Relaxed structures from a DFT study of interstitial H at the perfect screw dislocation in BN (F-43m)

They can include metastable forms and reference structures, such as a clean host or a free molecule. Learned potentials proposed many of the starting structures, and made any amorphous part.

The defect in the dipole's cell (B288HN288, charge +1), relaxed in r2SCAN:
577
Lattice="13.5706 -12.5353 1.2763 13.1723 12.5353 -1.2763 0 0 10.2107" pbc="T T T"
N 7.883 5.986 -0.608
B 9.374 6.485 -0.484
N 9.375 8.033 -0.466
N 10.878 3.882 -0.355
N 16.782 6.03 -0.354
B 18.261 6.56 -0.428
B 10.857 8.547 -0.353
N 15.317 3.931 -0.272
B 12.353 4.415 -0.313
B 16.783 4.472 -0.324
N 12.345 5.978 -0.339
B 13.819 6.516 -0.313
N 13.811 8.081 -0.29
B 15.283 8.62 -0.281
N 10.855 10.101 -0.278
N 13.876 1.823 -0.154
B 15.329 2.367 -0.189
N 15.263 10.188 -0.203
B 12.314 10.662 -0.185
N 12.479 -0.29 0.032
N 16.878 -0.235 0.029
B 9.507 0.194 0.011
B 25.112 0.211 -0.003
B 2.742 0.284 0.02
B 13.918 0.255 -0.015
B 16.927 -1.808 0.194
N 8.152 -0.384 0.248
B 7.048 0.387 0.244
N 2.704 1.851 0.168
N 11.05 -2.398 0.255
B 4.157 2.397 0.251
N 4.158 3.951 0.34
N 9.575 -4.48 0.46
B 19.943 -3.921 0.506
N 19.946 -2.353 0.459
B 8.084 -1.856 0.484
N 7.128 1.863 0.506
B 21.987 2.375 0.519
N 22.002 3.919 0.526
B 5.637 4.471 0.457
B 7.129 6.523 0.601
B 6.573 -3.893 0.77
N 6.57 -2.332 0.818
B 21.435 -1.925 0.754
N 20.513 1.856 0.787
B 8.649 2.328 0.792
N 8.639 3.889 0.762
B 19.004 4.484 0.826
N 10.121 5.964 0.84
N 19.01 6.033 0.802
N 5.085 -4.416 0.868
N 17.531 3.955 0.941
B 10.128 4.404 0.863
B 11.601 6.489 0.915
B 16.037 6.545 0.942
N 11.597 8.049 0.94
N 21.542 -0.426 0.975
B 20.441 0.376 1.036
B 17.529 2.401 1.03
N 13.102 3.903 0.997
B 14.569 4.443 0.993
N 14.563 6.007 0.964
N 16.03 8.109 0.964
B 13.068 8.59 0.996
B 3.551 -1.807 1.081
B 22.948 -0.236 1.101
N 11.662 1.796 1.079
N 16.082 1.852 1.111
B 13.119 2.337 1.079
N 13.052 10.158 1.073
B 14.512 10.703 1.114
N 25.853 -0.298 1.23
N 10.292 -0.319 1.344
N 14.676 -0.262 1.302
N 3.495 -0.234 1.251
N 19.097 -0.211 1.308
B 11.719 0.224 1.266
B 0.554 0.253 1.285
B 4.922 0.323 1.332
B 16.116 0.285 1.255
B 14.712 -1.829 1.433
N 11.836 -10.745 1.49
B 13.313 -10.195 1.481
N 13.257 -2.372 1.471
N 17.698 -2.327 1.549
B 10.3 -1.876 1.528
N 4.904 1.878 1.524
N 13.297 -8.629 1.56
B 14.77 -8.089 1.562
N 14.765 -6.526 1.589
B 11.803 -6.026 1.637
B 16.239 -5.991 1.612
N 11.799 -4.471 1.608
N 16.235 -4.427 1.588
B 13.269 -3.933 1.552
B 17.71 -3.9 1.629
B 19.165 -1.804 1.585
B 10.328 -8.104 1.696
N 10.319 -6.553 1.716
N 8.837 -2.416 1.705
N 22.742 2.021 1.741
B 6.365 2.408 1.708
N 19.211 -6.513 1.756
B 8.829 -3.944 1.778
N 6.387 3.943 1.782
N 20.701 -4.455 1.868
B 21.241 4.476 1.902
N 7.883 5.989 1.945
B 7.325 -5.986 1.957
N 7.328 -4.436 1.963
B 22.198 -3.977 2.045
H 22.621 1.057 1.972
B 7.884 4.433 1.951
N 22.206 -2.441 2.107
B 19.728 2.424 2.142
N 19.756 3.956 2.057
B 9.374 6.49 2.07
B 18.261 6.561 2.125
N 9.374 8.042 2.088
B 4.335 -3.894 2.201
B 5.787 -1.792 2.25
N 9.428 1.777 2.227
N 10.878 3.883 2.198
B 12.353 4.415 2.24
B 16.783 4.473 2.228
N 12.346 5.979 2.214
N 16.782 6.031 2.198
B 13.819 6.517 2.24
B 10.852 8.563 2.202
N 4.315 -2.325 2.28
B 23.679 -1.944 2.276
N 18.281 1.881 2.31
B 10.896 2.313 2.28
N 15.317 3.931 2.281
N 13.811 8.082 2.263
B 15.283 8.621 2.272
N 10.845 10.133 2.279
N 15.262 10.189 2.349
N 23.668 -0.324 2.409
N 13.877 1.823 2.398
B 15.329 2.368 2.364
B 12.306 10.677 2.368
N 1.298 -0.263 2.524
N 5.695 -0.205 2.533
B 25.103 0.226 2.534
B 13.918 0.255 2.537
B 18.3 0.326 2.502
N 12.479 -0.29 2.585
N 16.878 -0.233 2.578
B 9.507 0.194 2.564
B 2.741 0.285 2.574
N 14.069 -10.712 2.71
B 15.528 -10.167 2.744
B 12.506 -1.854 2.724
B 16.928 -1.807 2.746
N 2.704 1.852 2.72
N 15.515 -8.604 2.828
N 14.017 -4.447 2.839
B 15.486 -3.911 2.832
N 11.05 -2.397 2.808
N 15.47 -2.345 2.752
N 8.152 -0.384 2.8
B 7.048 0.388 2.797
B 4.158 2.398 2.804
B 11.103 -10.161 2.865
N 11.083 -8.617 2.919
B 12.559 -8.096 2.87
B 16.985 -8.066 2.881
N 12.549 -6.541 2.892
N 16.984 -6.507 2.91
B 14.023 -6.008 2.865
B 11.054 -3.949 2.895
N 4.158 3.952 2.893
B 9.573 -6.018 3.039
B 18.464 -5.984 2.985
N 9.575 -4.477 3.013
N 18.463 -4.42 2.963
N 19.95 -2.334 3.01
B 8.085 -1.855 3.037
B 5.637 4.473 3.01
B 19.948 -3.907 3.061
N 7.128 1.864 3.058
B 21.984 2.463 3.123
N 21.989 3.971 3.122
N 8.077 -6.521 3.169
B 7.13 6.529 3.153
B 6.573 -3.892 3.323
B 21.454 -1.859 3.329
B 8.649 2.329 3.344
N 8.64 3.891 3.314
N 5.085 -4.416 3.42
N 6.571 -2.332 3.37
N 20.493 1.901 3.353
B 10.128 4.406 3.415
B 19.001 4.489 3.385
N 10.121 5.967 3.391
N 19.009 6.036 3.357
N 21.523 -0.365 3.542
N 13.102 3.903 3.549
N 17.529 3.957 3.494
B 14.57 4.444 3.545
N 14.564 6.007 3.517
B 11.6 6.494 3.466
B 16.037 6.546 3.495
N 11.595 8.058 3.489
N 16.03 8.109 3.517
B 13.066 8.595 3.547
B 3.551 -1.806 3.634
B 20.416 0.413 3.597
N 11.662 1.796 3.632
B 13.119 2.337 3.632
B 17.526 2.403 3.585
N 13.049 10.163 3.624
N 16.08 1.852 3.663
B 14.509 10.705 3.666
N 25.838 -0.288 3.78
N 3.494 -0.234 3.804
B 11.719 0.224 3.819
B 22.848 0.226 3.835
B 0.544 0.257 3.838
B 16.114 0.286 3.807
N 10.292 -0.319 3.897
N 14.675 -0.261 3.853
N 19.076 -0.196 3.857
B 4.921 0.323 3.884
N 11.852 -10.731 4.033
B 13.321 -10.189 4.031
N 13.257 -2.371 4.023
B 14.712 -1.829 3.985
N 13.3 -8.625 4.112
B 14.772 -8.087 4.116
N 14.766 -6.525 4.142
N 16.236 -4.426 4.141
B 13.27 -3.932 4.104
N 17.696 -2.324 4.101
B 10.3 -1.876 4.081
B 19.163 -1.794 4.134
N 4.904 1.879 4.077
B 11.805 -6.02 4.192
B 16.24 -5.99 4.165
N 11.8 -4.468 4.161
B 17.71 -3.898 4.181
N 22.783 1.808 4.178
B 10.326 -8.084 4.266
N 10.322 -6.543 4.272
N 19.212 -6.51 4.308
B 8.829 -3.942 4.332
N 8.837 -2.414 4.258
B 6.365 2.409 4.26
N 6.387 3.944 4.334
N 20.702 -4.446 4.418
B 7.323 -5.981 4.516
N 7.327 -4.434 4.518
B 7.884 4.434 4.502
B 21.243 4.482 4.463
N 7.883 5.991 4.496
B 22.197 -3.955 4.595
N 19.751 3.965 4.618
B 9.373 6.494 4.619
N 9.373 8.049 4.637
N 22.204 -2.412 4.657
B 19.725 2.431 4.694
N 10.878 3.883 4.749
B 18.26 6.562 4.68
B 4.335 -3.894 4.754
N 4.315 -2.324 4.833
B 23.664 -1.878 4.834
B 5.786 -1.791 4.803
N 9.427 1.777 4.78
B 10.896 2.314 4.832
N 15.316 3.932 4.833
B 12.353 4.416 4.792
B 16.782 4.474 4.782
N 12.346 5.98 4.764
N 16.782 6.031 4.751
B 13.819 6.518 4.791
N 13.811 8.084 4.814
B 10.849 8.573 4.75
B 15.282 8.622 4.824
N 10.843 10.137 4.83
N 18.275 1.886 4.866
B 15.328 2.368 4.917
N 15.262 10.189 4.901
B 12.302 10.679 4.921
N 23.656 -0.31 5.01
N 13.876 1.823 4.95
N 1.294 -0.261 5.076
N 12.478 -0.29 5.137
N 5.695 -0.205 5.085
N 16.872 -0.232 5.131
B 9.507 0.195 5.116
B 25.087 0.233 5.104
B 2.739 0.285 5.126
B 13.917 0.255 5.089
B 18.291 0.33 5.054
N 14.069 -10.71 5.261
B 15.528 -10.166 5.297
N 15.468 -2.346 5.305
B 12.505 -1.854 5.277
B 16.924 -1.806 5.298
B 7.047 0.388 5.349
N 2.703 1.852 5.273
B 11.09 -10.2 5.397
N 15.515 -8.603 5.38
B 12.554 -8.105 5.423
B 16.985 -8.066 5.434
N 12.547 -6.545 5.445
B 14.022 -6.01 5.418
N 14.016 -4.448 5.392
B 11.054 -3.949 5.449
B 15.485 -3.912 5.384
N 11.05 -2.397 5.361
N 8.152 -0.383 5.354
B 4.157 2.397 5.356
N 4.158 3.952 5.446
N 11.074 -8.636 5.47
N 16.984 -6.507 5.463
B 18.464 -5.983 5.537
N 18.462 -4.42 5.516
B 9.572 -6.015 5.598
N 9.575 -4.475 5.567
B 19.946 -3.904 5.612
N 19.945 -2.334 5.561
B 8.084 -1.855 5.59
N 7.128 1.864 5.61
B 22.005 2.352 5.624
N 22.003 3.91 5.642
B 5.637 4.473 5.562
N 8.074 -6.513 5.733
B 7.129 6.528 5.704
B 6.573 -3.891 5.878
N 6.57 -2.331 5.924
B 21.45 -1.858 5.882
N 20.495 1.876 5.893
B 8.649 2.328 5.896
N 8.639 3.89 5.866
B 19.002 4.488 5.937
N 10.12 5.966 5.942
N 19.008 6.037 5.912
N 5.085 -4.415 5.974
N 17.528 3.958 6.049
B 10.128 4.405 5.966
B 11.601 6.492 6.016
B 16.036 6.546 6.048
N 11.597 8.052 6.037
N 21.52 -0.379 6.114
B 20.414 0.395 6.141
B 17.525 2.404 6.137
N 13.102 3.903 6.102
B 14.569 4.444 6.098
N 14.563 6.007 6.069
N 16.029 8.109 6.069
B 13.067 8.593 6.098
B 3.55 -1.806 6.186
N 11.662 1.796 6.184
N 16.079 1.853 6.217
B 13.119 2.337 6.184
N 13.051 10.161 6.176
B 14.51 10.704 6.218
N 25.84 -0.288 6.339
N 10.292 -0.319 6.45
N 14.673 -0.262 6.407
N 3.493 -0.234 6.356
N 19.069 -0.203 6.407
B 11.719 0.224 6.372
B 22.869 0.203 6.362
B 0.543 0.257 6.392
B 4.92 0.323 6.437
B 16.111 0.286 6.36
B 14.71 -1.829 6.538
N 11.855 -10.732 6.584
B 13.317 -10.19 6.582
N 13.256 -2.372 6.576
B 10.3 -1.876 6.634
N 4.903 1.878 6.63
N 13.299 -8.626 6.664
B 14.77 -8.088 6.668
N 14.765 -6.526 6.694
B 11.801 -6.028 6.744
B 16.239 -5.991 6.717
N 11.798 -4.471 6.714
N 16.234 -4.427 6.694
B 13.268 -3.934 6.657
B 17.708 -3.899 6.733
N 17.692 -2.326 6.653
B 19.156 -1.795 6.68
N 22.793 1.783 6.724
B 10.323 -8.11 6.81
N 10.319 -6.555 6.823
N 8.837 -2.414 6.812
B 6.364 2.408 6.813
N 19.211 -6.511 6.861
B 8.828 -3.942 6.887
N 6.386 3.942 6.887
N 20.701 -4.449 6.971
B 21.25 4.45 7.002
N 7.883 5.987 7.048
B 7.325 -5.983 7.07
N 7.326 -4.433 7.073
B 22.197 -3.96 7.145
B 7.883 4.432 7.055
N 22.205 -2.423 7.211
B 19.732 2.419 7.239
N 19.755 3.952 7.166
B 9.374 6.487 7.17
B 18.26 6.561 7.232
N 9.375 8.036 7.188
B 4.334 -3.894 7.308
N 9.427 1.777 7.332
N 10.878 3.883 7.302
B 12.352 4.415 7.344
B 16.782 4.473 7.335
N 12.345 5.978 7.317
N 16.781 6.031 7.304
B 13.819 6.517 7.344
B 10.855 8.553 7.296
N 4.315 -2.324 7.386
B 23.666 -1.89 7.381
B 5.786 -1.791 7.356
N 18.277 1.882 7.417
B 10.895 2.313 7.384
N 15.316 3.931 7.387
N 13.811 8.082 7.366
B 15.282 8.621 7.376
N 10.854 10.108 7.372
N 13.876 1.823 7.504
B 15.328 2.368 7.47
N 15.263 10.189 7.454
B 12.31 10.668 7.471
N 1.296 -0.262 7.629
N 23.658 -0.323 7.573
N 5.695 -0.205 7.638
B 13.917 0.255 7.643
B 18.289 0.327 7.603
N 12.478 -0.29 7.691
N 16.871 -0.234 7.684
B 9.507 0.194 7.669
B 25.088 0.227 7.657
B 2.74 0.285 7.679
N 14.068 -10.71 7.815
B 15.526 -10.167 7.85
B 12.505 -1.855 7.83
B 16.922 -1.807 7.85
N 2.702 1.851 7.826
B 11.089 -10.211 7.942
N 15.514 -8.604 7.933
N 14.015 -4.45 7.945
B 15.484 -3.913 7.937
N 11.05 -2.398 7.913
N 15.467 -2.347 7.858
N 8.152 -0.384 7.906
B 7.047 0.388 7.902
B 4.156 2.397 7.909
N 11.073 -8.644 8.022
B 12.551 -8.11 7.975
B 16.984 -8.067 7.987
N 12.545 -6.549 7.998
N 16.983 -6.508 8.015
B 14.02 -6.012 7.971
B 11.053 -3.952 8.002
N 4.157 3.951 7.998
B 9.572 -6.026 8.146
B 18.463 -5.986 8.089
N 9.574 -4.48 8.119
N 18.46 -4.423 8.068
N 19.944 -2.342 8.114
B 8.084 -1.855 8.143
B 5.636 4.471 8.115
B 19.944 -3.91 8.163
N 7.128 1.863 8.163
B 22.013 2.335 8.173
N 22.008 3.896 8.191
N 8.079 -6.533 8.277
B 7.128 6.522 8.257
B 6.573 -3.892 8.43
B 21.445 -1.873 8.424
N 20.5 1.865 8.443
B 8.649 2.328 8.449
N 8.639 3.889 8.419
N 5.084 -4.415 8.527
N 6.57 -2.331 8.477
B 10.128 4.404 8.519
B 19.004 4.482 8.486
N 10.121 5.963 8.496
N 19.009 6.032 8.462
N 17.53 3.955 8.6
N 14.563 6.007 8.622
B 11.602 6.488 8.57
B 16.036 6.546 8.601
N 11.598 8.046 8.593
N 16.029 8.109 8.622
B 3.551 -1.806 8.739
N 21.518 -0.396 8.668
B 20.415 0.384 8.685
N 11.662 1.796 8.737
B 13.119 2.337 8.737
B 17.528 2.401 8.688
N 13.102 3.903 8.655
B 14.569 4.443 8.651
B 13.069 8.588 8.651
N 13.054 10.156 8.729
N 16.081 1.852 8.77
B 14.513 10.702 8.771
N 25.847 -0.293 8.892
N 3.495 -0.234 8.909
B 11.719 0.224 8.925
B 22.867 0.174 8.884
B 0.548 0.255 8.944
B 16.113 0.285 8.913
N 10.292 -0.319 9.002
N 14.675 -0.262 8.961
N 19.072 -0.209 8.958
B 4.921 0.323 8.989
N 11.853 -10.737 9.139
B 13.315 -10.193 9.135
N 13.256 -2.373 9.129
B 14.711 -1.83 9.092
N 13.297 -8.628 9.217
B 14.769 -8.089 9.22
N 14.764 -6.527 9.247
N 16.234 -4.428 9.246
B 13.268 -3.935 9.21
N 17.693 -2.329 9.206
B 10.3 -1.877 9.186
B 19.153 -1.799 9.228
N 4.903 1.878 9.182
B 11.8 -6.03 9.296
B 16.238 -5.992 9.27
N 11.798 -4.473 9.266
B 17.708 -3.902 9.285
N 22.795 1.762 9.294
B 10.324 -8.118 9.358
N 10.319 -6.56 9.375
N 19.21 -6.514 9.413
B 8.828 -3.945 9.437
N 8.837 -2.416 9.364
B 6.365 2.407 9.365
N 6.386 3.942 9.44
N 20.7 -4.458 9.524
B 21.248 4.457 9.546
B 7.326 -5.99 9.616
N 7.328 -4.438 9.622
B 7.883 4.431 9.608
B 22.196 -3.982 9.694
N 19.758 3.948 9.716
N 22.209 -2.451 9.757
B 19.735 2.412 9.787
B 4.335 -3.894 9.86
N 4.315 -2.325 9.939
B 23.687 -1.966 9.902
B 5.787 -1.792 9.908
N 9.427 1.776 9.885
B 10.895 2.313 9.937
N 18.284 1.879 9.97
N 23.688 -0.402 10.079
N 1.299 -0.263 10.181
N 5.695 -0.205 10.191
B 18.298 0.326 10.155
N 14.065 -10.712 10.37
B 15.525 -10.167 10.403
N 15.47 -2.346 10.411
B 12.505 -1.855 10.382
B 11.086 -10.219 10.497
N 15.513 -8.605 10.486
B 12.551 -8.111 10.527
B 16.984 -8.067 10.539
B 14.02 -6.012 10.523
N 14.015 -4.45 10.497
B 15.485 -3.913 10.49
N 11.072 -8.648 10.576
N 12.545 -6.549 10.55
N 16.983 -6.509 10.568
B 18.462 -5.988 10.642
N 18.46 -4.426 10.621
B 11.053 -3.952 10.553
B 9.572 -6.025 10.695
N 8.079 -6.53 10.824
